DFT results

TaGe2 (tantalum digermanide) (space group #180) (shear strain of +2.25% between the [0001] and [1-100] directions) was studied in HSE06, where its electronic density of states near the Fermi level (within about 0.2 eV) equals 0.307 states/eV per atom, its strain energy Es equals 2.899 meV per atom and its shear stress equals 2.588 GPa. SnAuAgIn (space group I-4m2) was studied in LDA, where its electronic density of states near the Fermi level (within about 0.2 eV) equals 0.375 states/eV per atom.